First-principles data

Formula, Space group, Case, Functional, Result
ordered Sn1.75Si0.25C, P3m1, -, PBEsol, density of states within about 0.4 eV of the Fermi energy 0.309 states/eV per atom
RhCrV2Ta2, P2/m, -, r2SCAN+rVV10, density of states within about 0.4 eV of the Fermi energy 0.708 states/eV per atom; relative energy E_rel (reference: Amm2 ordering) 46.05 meV per atom
FeIr6Al, P4/mmm, spins up-up-down, r2SCAN, density of states within about 0.4 eV of the Fermi energy 0.844 states/eV per atom; spin polarisation near the Fermi level 1.76 %; max. atomic spin moment ms 3.060 Bohr magnetons
Mn3CoFe2, P2/m, at p = 4 GPa, BLYP, density of states within about 0.4 eV of the Fermi energy 1.275 states/eV per atom; max. atomic spin moment ms 1.139 Bohr magnetons